Within r²SCAN with spin–orbit coupling, Mo5As4 in I4/m, no. 87 (r2SCAN structure) is found to have a mean Fermi velocity of 4.30 ×10⁵ m/s.
ZrPtAl in P-62c, no. 190 (r2SCAN structure) was studied in r²SCAN with spin–orbit coupling, where its mean Fermi velocity equals 2.41 ×10⁵ m/s.
Li2Ga in Cmcm (r2SCAN structure, axes c < a < b) was studied in DFT-PBEsol, where its mean Fermi velocity equals 8.81 ×10⁵ m/s.
Ba2Bi3 in Immm (r2SCAN structure, axes a < b < c) was studied in DFT-r2SCAN (remark: without dispersion, so weakly bound layers or chains may lie too far apart), where its mean Fermi velocity equals 7.57 ×10⁵ m/s.
Within LAK, Zr5ZnSn3 in P63/mcm, no. 193 (r2SCAN structure) is found to have a mean Fermi velocity of 3.39 ×10⁵ m/s.
Within r²SCAN with spin–orbit coupling, CaSn3 in Pm-3m, no. 221 (r2SCAN structure) (remark: the lattice has imaginary phonons at 295 K in one or more functionals) is found to have a mean Fermi velocity of 10.0 ×10⁵ m/s.
Zr2Sb in I4/mmm, no. 139 (r2SCAN structure) was studied in r²SCAN with spin–orbit coupling, where its mean Fermi velocity equals 4.63 ×10⁵ m/s.
alpha-ThSi2-type LaGe2 (r2SCAN structure) was studied in DFT-PBEsol, where its mean Fermi velocity equals 6.57 ×10⁵ m/s.